Simulation summary

formula & symmetry & theory & remark & result \\
\hline
YCuO3 & Pbcm & r2SCAN + SOC & The undoped crystal's own electrons and holes change the coefficient by 10 μV/K or more up to 10¹⁸ per cm³ at 900 K, and the second set's often at heavier doping and lower temperature too. Those values hang on the gap, and on giving electrons and holes the same relaxation time. r2SCAN usually makes a gap too narrow. HSE06 gives these bands a gap of 2.53 eV & Seebeck tensor component Saa at 900 K without doping 214 μV K⁻¹; thermopower S (undoped, b direction, 900 K) 556 μV K⁻¹; intrinsic Seebeck coefficient along the c axis at 900 K -202 μV K⁻¹ \\
alpha-Mg3Bi2 & - & r2SCAN + SOC & The undoped crystal's own electrons and holes change the coefficient by 10 μV/K or more up to 10²⁰ per cm³ at 300 K, up to 10²⁰ at 600 K and up to 10²⁰ at 900 K, and the second set's often at heavier doping and lower temperature too. Those values, of which some even have their sign reversed, hang on the overlap, and on giving electrons and holes the same relaxation time. r2SCAN can close a real gap. HSE06 gives these bands no gap & Seebeck tensor component Saa at 300 K without doping -71 μV K⁻¹; Seebeck tensor component Saa at 600 K without doping -102 μV K⁻¹; Seebeck tensor component Saa at 900 K without doping -117 μV K⁻¹; intrinsic Seebeck coefficient along the c axis at 300 K -26 μV K⁻¹; intrinsic Seebeck coefficient along the c axis at 600 K -44 μV K⁻¹; intrinsic Seebeck coefficient along the c axis at 900 K -54 μV K⁻¹ \\
BaTaO2N & P4/mmm & r2SCAN + SOC & The undoped crystal's own electrons and holes change the coefficient by 10 μV/K or more up to 10¹⁹ per cm³ at 900 K, and the second set's often at heavier doping and lower temperature too. Those values hang on the gap, and on giving electrons and holes the same relaxation time. r2SCAN usually makes a gap too narrow. HSE06 gives these bands a gap of 1.43 eV & thermopower S (undoped, T = 300 K) 72 μV K⁻¹; thermopower S (undoped, T = 600 K) 37 μV K⁻¹; thermopower S (undoped, T = 900 K) -6 μV K⁻¹ \\
PrP5 & P2_1/m & HSE & - & undoped Seebeck coefficient along the third-best conducting direction at 300 K 176 μV K⁻¹; undoped Seebeck coefficient along the third-best conducting direction at 600 K 61 μV K⁻¹; undoped Seebeck coefficient along the third-best conducting direction at 900 K 20 μV K⁻¹ \\